First-principles data

crystal; case; method; remark; ¹⁷O a_iso [MHz]; ¹⁷O hyperfine principal value (smallest in magnitude) [MHz]; ¹⁷O HFC tensor principal value of intermediate magnitude [MHz]; ¹⁷O hyperfine principal value (largest in magnitude) [MHz]
a-InGaZnO4 model prepared by cooling at 3 K/ps; "O atom (neighbours Ga at 1.87 Å (which has 4 O), Zn at 1.97 Å (4 O), In at 2.07 Å (4 O); 3.95 Å from the defect) at an O vacancy holding two H (charge +1; as H2; the missing O was bonded to 1 In, 1 Ga and 1 Zn; nearest metals In at 2.1 Å, Zn at 2.4 Å, Zn at 2.9 Å, Ga at 3.0 Å and Ga at 3.2 Å)"; LAK on r²SCAN geometries; "not checked against measurements; a learned potential made the glass; it may ionize in a larger cell; this form is never the stable one in HSE06"; -57.2; -46.0; -46.4; -79.2